DFT results

Crystal	Symmetry	Functional	Computed band gap [eV]
Ba2HfZrSe6	No. 225	r2SCAN+rVV10	0.5
Mg5Au6Ge	Cmmm	hybrid DFT (HSE06)	0.0
C13H10BrN3O	No. 2	hybrid DFT (HSE06)	4.1
NaBa4Mn2O9	No. 150	hybrid DFT (HSE06)	0.2